Computed values

## tetragonal Ba5KNaSc4Sn4 [I4mm]
r2SCAN+rVV10 results
density: 4.05 g/cm³
energy above competing phases: 52 meV/atom
cohesive energy: 3.48 eV/atom
states at Fermi level: 0.55 per eV per atom

## KAg2SbS4 [I-42m], (100) surface
r2SCAN+rVV10 results
surface energy: 0.32 J/m²

## tetragonal ordered CdTe0.75S0.25 [I-42m]
r2SCAN+rVV10 results
magnetic moment: 0.00 μB per atom

## LaInTe2 [R-3m]
r2SCAN+rVV10 results
magnetic moment: 0.00 μB per atom

## tetragonal AuInTe4Zn2 [I-42m]
HSEsol results
calculated least direct gap: 1.05 eV
calculated band gap with spin-orbit coupling: 0.79 eV
density: 6.60 g/cm³
energy above competing phases: 6 meV/atom

## monoclinic As4CoLi10O16 [Pm]
r2SCAN+U results
calculated band gap with spin-orbit coupling: 3.63 eV

## ZnIn2GeN4 [Pna21]
DFT (r2SCAN) results
magnetic moment: 0.00 μB per atom

## orthorhombic ordered In0.8Ga0.2Te [Cmcm]
r2SCAN+rVV10 results
magnetic moment: 0.00 μB per atom

## rhombohedral LiN5Ta2Ti2(0001) surface [R-3m]
the study of adsorption in HSE06+D4 (starting from r2SCAN's structures) results
adsorption energy of Cl by HSE06+D4: -0.77 eV

## Y2ZnMn4Te4O24 [P-1]
r2SCAN+U results
volume: 11.8 Å³ per atom

## tetragonal PtTe [P4/nmm]
r2SCAN+rVV10 results
bulk modulus: 65 GPa

## tetragonal CaTiO3 [I4/mcm], (211) surface
r2SCAN+rVV10 results
surface energy: 1.46 J/m²

## Ta2VN3 [P-62m]
DFT (r2SCAN) results
formation energy: -1.31 eV per atom

## Li2AgSb [F-43m], (100) surface
r2SCAN+rVV10 results
surface energy: 0.84 J/m²

## orthorhombic AlLaO4Sr [Cmcm]
DFT (r2SCAN) results
shear modulus: 90 GPa
Young's modulus: 227 GPa

## LiY2CuSe4 [Pmn21], (012) surface
DFT (r2SCAN) results
remark: may be polar
surface energy: 0.49 J/m²

## triclinic CuLi4Mg2Rb5S9TeZn3 [P1]
r2SCAN+rVV10 results
shear modulus: 19 GPa
Young's modulus: 49 GPa

## orthorhombic AlFeGaSe4 [P222]
DFT (r2SCAN) results
formation energy: -0.72 eV per atom

## orthorhombic Ca4Ga6O14 [Fmm2]
DFT (r2SCAN) results
hole self-trapping energy: 1.42 eV
depth of the self-trapped hole's level: 2.85 eV
depth of the level of a hole self-trapped on O: 2.85 eV

## hexagonal Sc5Si3 [P63/mcm]
DFT (r2SCAN) results
bulk modulus: 92 GPa

## orthorhombic ordered Hf0.5Zr0.5O2 [Pban]
hybrid DFT (HSE06) results
calculated band gap: 5.99 eV

## triclinic As7Ni7RhSSe8 [P1]
DFT (r2SCAN) results
energy above competing phases: 27 meV/atom
states at Fermi level: 0.41 per eV per atom

## Cs5Cd4As2Te2I3 [P4/mmm]
DFT (r2SCAN) results
shear modulus: 11 GPa
Young's modulus: 26 GPa

## RuPdSi2 [Pmma]
DFT (PBEsol) results
density: 8.39 g/cm³
energy above competing phases: 229 meV/atom
states at Fermi level: 0.29 per eV per atom

## orthorhombic MoOsSi [Pnma]
DFT (r2SCAN) results
volume: 14.2 Å³ per atom

## tetragonal Ba2HfKO7Ta [P4/nmm]
hybrid DFT (HSE06) results
calculated least direct gap: 3.73 eV

## rhombohedral NiO12TiW3 [R-3]
hybrid DFT (HSE06) results
calculated band gap: 4.07 eV

## cubic Ag3Ir3O11 [Pn-3]
DFT (r2SCAN) results
volume: 11.8 Å³ per atom

## trigonal AlCsO8W2 [P-3m1]
DFT (r2SCAN) results
electronic permittivity by r2SCAN: 2.68

## W17InAs2 [I-4m2]
DFT (r2SCAN) results
remark: with most of the surface rearranged
elongation of the equilibrium shape: 1
flatness of the equilibrium shape: 10.35
share of the equilibrium shape on its main form of face: 84 %
mean surface energy of the equilibrium shape: 0.64 J/m²
sphericity of the equilibrium shape: 0.43

## tetragonal LaSbTe [P4/nmm]
r2SCAN+rVV10 results
formation energy: -1.49 eV per atom

## cubic O3Y2 [Ia-3]
DFT (r2SCAN) results
hole self-trapping energy: 0.51 eV
depth of the self-trapped hole's level: 1.51 eV